Calculated properties

formula	system	theory	remark	net spin moment of the cell [μB]	largest spin moment on one atom [μB]
zinc-blende indium nitride	point defect Pt_{In}, site fraction 1/27	r2SCAN+rVV10	doubtful: the run may have ended in a false, metastable or unconverged electronic or spin state	1	0.432